Cr_Ni at the 1/2⟨110⟩ edge dislocation in Ni (space group Fm-3m) (Burgers vector b = 1/2⟨110⟩, ξ = ⟨112⟩, glide on (111), linear defect density of 1 per 8.7 Å) was studied in RPBE (remark: the guest's moment changes sign between sites or methods), where its Hirshfeld magnetic moment of Cr in the bulk equals 2.15 μ_B.
one Cr atom on free-standing monolayer 1H-TaS2 with one S vacancy in the upper face (where it lands from above) was studied in rev-vdW-DF2 (remark: the spin state depends on the k-mesh), where its Cr magnetic moment (Hirshfeld) equals 3.28 μ_B and its net spin moment equals 2.89 μ_B.
one chromium atom on an unsupported 1H-WS2 monolayer with a pair of sulfur vacancies stacked directly above one another in the two faces (TS for passing through the sheet) was studied in r2SCAN+rVV10 (remark: the spin state depends on the k-mesh), where its Cr magnetic moment (Hirshfeld) equals 0.08 μ_B and its net spin moment equals 0 μ_B.
Within RPBE, Fe-site Cr impurity at the screw dislocation (b = 1/2⟨111⟩) in Fe (space group Im-3m) (dislocation with b = 1/2⟨111⟩ lying along ⟨111⟩, defect–image distance 7.4 Å along the line) (remark: functionals differ widely in iron) is found to have a Hirshfeld-projected atomic moment of chromium at the dislocation core of 1.90 μ_B.